PBEsol gives AlHfNbO6 in P-31c a softest optical mode frequency at q = 0 (negative if unstable) of -38.52 cm⁻¹, an average high-frequency dielectric constant of 5.244, a zero-frequency electronic refractive index (directional average) of 2.290 and an extraordinary minus ordinary refractive index of -0.344.
r2SCAN predicts that SrCuAgGeS3Se in P1 (at 8 GPa) has a softest optical mode frequency at q = 0 (negative if unstable) of 50.41 cm⁻¹.
SevenNet-l3i5+D3(BJ) (machine-learned potential) gives In2Ga4PBi5 in P3m1 a softest optical mode frequency at q = 0 (negative if unstable) of 15.34 cm⁻¹.
PET-MAD-S 1.6 (machine-learned potential) gives Ba2O in P4/nmm a softest optical mode frequency at q = 0 (negative if unstable) of 50.93 cm⁻¹.
SevenNet-0 (machine-learned potential) gives HfIr5Al4 in P4/mmm a softest optical mode frequency at q = 0 (negative if unstable) of 35.16 cm⁻¹.
HSE06 gives La2SnSe in P4/mmm a softest optical mode frequency at q = 0 (negative if unstable) of 64.55 cm⁻¹.
r²SCAN+D3(BJ) gives ZrS2 in P6_3mc (under biaxial strain of -3% in the (0001) plane) a softest optical mode frequency at q = 0 (negative if unstable) of 24.44 cm⁻¹.
MACE-MPA-0+D3(BJ) (machine-learned potential) predicts that SnPtS3Se in Cm has a softest optical mode frequency at q = 0 (negative if unstable) of 88.66 cm⁻¹.
r2SCAN predicts that ScZrN2 in P4/mmm (uniaxially strained by -1% along [110]) has a softest optical mode frequency at q = 0 (negative if unstable) of 242.3 cm⁻¹.
PBEsol predicts that monoclinic wolframite-type CuWO4 (remark: not the ground state) has a softest optical mode frequency at q = 0 (negative if unstable) of 101.0 cm⁻¹.
PBEsol predicts that CdSiAsP in I2_12_12_1 has a softest optical mode frequency at q = 0 (negative if unstable) of 52.51 cm⁻¹.
r2SCAN gives ZnSiPSb in Cc (under biaxial strain of +1.5% in the (001) plane) a softest optical mode frequency at q = 0 (negative if unstable) of 77.45 cm⁻¹.
PET-MAD-S 1.6 (machine-learned potential) gives CaCu2InS4 in I-42m a softest optical mode frequency at q = 0 (negative if unstable) of 73.18 cm⁻¹.
rVV10 gives SnBr2 in C2/m a softest optical mode frequency at q = 0 (negative if unstable) of 24.28 cm⁻¹.
r2SCAN gives SrAu2Ga in R-3m a softest optical mode frequency at q = 0 (negative if unstable) of 62.85 cm⁻¹.
r2SCAN gives SrRu2GeAs in I4mm (under biaxial strain of +3% in the (001) plane, other dimensions fixed) a softest optical mode frequency at q = 0 (negative if unstable) of 99.87 cm⁻¹.
rVV10 gives tetradymite Te2Bi2S a softest optical mode frequency at q = 0 (negative if unstable) of 35.46 cm⁻¹, a lattice thermal conductivity at room temperature, averaged over x, y and z of 1.812 W/mK, a phonon thermal conductivity perpendicular to the c-axis at room temperature of 2.266 W/mK, a lattice thermal conductivity parallel to c (300 K) of 0.905 W/mK and an isotopically pure lattice thermal conductivity κ_pure at room temperature, averaged over x, y and z of 1.819 W/mK.
PBEsol gives KScSSe in P3m1 a softest optical mode frequency at q = 0 (negative if unstable) of 82.14 cm⁻¹.
PBEsol gives NaAuBaSe2 in P2/c a softest optical mode frequency at q = 0 (negative if unstable) of 37.54 cm⁻¹, an average high-frequency dielectric constant of 5.857 and a zero-frequency electronic refractive index (directional average) of 2.420.
PBEsol predicts that RbNbO3 in R3m (in the KNbO3 lattice) has a softest optical mode frequency at q = 0 (negative if unstable) of 165.7 cm⁻¹, an average high-frequency dielectric constant of 5.758, a zero-frequency electronic refractive index (directional average) of 2.400 and an extraordinary minus ordinary refractive index of -0.086.
HSE06 gives Al2SbAs in P4/mmm (uniaxially strained by +1.2% along [110]) a softest optical mode frequency at q = 0 (negative if unstable) of -92.84 cm⁻¹.
PBEsol predicts that Ca2HgO2Cl2 in C2/m has a softest optical mode frequency at q = 0 (negative if unstable) of 90.02 cm⁻¹, an average high-frequency dielectric constant of 3.565 and a zero-frequency electronic refractive index (directional average) of 1.888.
HSE06+D3 predicts that Be2Br3I in Cm has a softest optical mode frequency at q = 0 (negative if unstable) of 32.92 cm⁻¹.
PBEsol gives VNbWC3 in I4mm (uniaxially strained by +1.5% along [100]) a softest optical mode frequency at q = 0 (negative if unstable) of 135.1 cm⁻¹.
HSE06 gives Bi2O2Te in I4/mmm a softest optical mode frequency at q = 0 (negative if unstable) of 25.34 cm⁻¹.
PET-OMat-S+D3(BJ) (machine-learned potential) gives Ba2LaRuO6 in R-3 (remark: not the ground state) a softest optical mode frequency at q = 0 (negative if unstable) of 28.54 cm⁻¹.
PBEsol gives CdHg2Zn2Se5 in R3m (under biaxial strain of +3.6% in the (0001) plane, other dimensions fixed) a softest optical mode frequency at q = 0 (negative if unstable) of 20.82 cm⁻¹.
PBEsol predicts that SrCa2Te3 in P-3m1 has a softest optical mode frequency at q = 0 (negative if unstable) of 68.91 cm⁻¹, an average high-frequency dielectric constant of 6.669, a lattice thermal conductivity at room temperature, averaged over x, y and z of 5.835 W/mK, a phonon thermal conductivity perpendicular to the c-axis at room temperature of 5.716 W/mK, a lattice thermal conductivity parallel to c (300 K) of 6.074 W/mK and an isotopically pure lattice thermal conductivity κ_pure at room temperature, averaged over x, y and z of 6.015 W/mK.
PET-MAD-S 1.6 (machine-learned potential) gives γ-TiAl in P4/mmm (-3% uniaxial strain along [001], other dimensions held) a softest optical mode frequency at q = 0 (negative if unstable) of 302.4 cm⁻¹.
PET-MAD-S 1.6 (machine-learned potential) predicts that HfVWSi6 in Fmm2 has a softest optical mode frequency at q = 0 (negative if unstable) of 108.2 cm⁻¹.
PBEsol predicts that Eu2Au4ZnGaIn2 in C222 has a softest optical mode frequency at q = 0 (negative if unstable) of 34.10 cm⁻¹.
r2SCAN gives InGaSc2N4 in R3m (in the InGaAl2N4 lattice) a softest optical mode frequency at q = 0 (negative if unstable) of 29.42 cm⁻¹, an average high-frequency dielectric constant of 6.115, a zero-frequency electronic refractive index (directional average) of 2.473 and an extraordinary minus ordinary refractive index of 0.001.